DFT results

| Formula | Symmetry | System | Method | Result |
|---|---|---|---|---|
| MnAgIn2Se4 | I-42m | - | r2SCAN+rVV10 | near-Fermi-level density of states (DOS, window half-width ≈ 0.4 eV) 0.309 states/eV per atom; spin polarization near the Fermi level -28.09 %; maximum site-projected spin moment 4.367 μB |
| Sr2Ca2Zn3 | R-3m, No. 166 | - | vdW-DF-C09 | near-Fermi-level density of states (DOS, window half-width ≈ 0.4 eV) 0.705 states/eV per atom |
| Ti2Mn2Rh2GaAl | P-4m2 | - | DFT (PBEsol) | near-Fermi-level density of states (DOS, window half-width ≈ 0.4 eV) 0.894 states/eV per atom; spin polarization near the Fermi level -73.98 %; maximum site-projected spin moment 1.096 μB |
| La2AgGa2 | C2/m, No. 12 | neutral V_La (11-fold site), simulation box of 30 atoms | DFT (r2SCAN) | near-Fermi-level density of states (DOS, window half-width ≈ 0.4 eV) 0.736 states/eV per atom |